amorphous In-Ga-Zn oxide (In:Ga:Zn = 1:1:2), In atom (bonded to 5 O at 2.05 to 2.26 Å), defect-free, quenched sample 6 by LAK on r2SCAN geometries (remark: such values missed their lab check, which had only other elements; a learned potential made the glass) => quadrupole coupling C_Q of ¹¹⁵In -184 MHz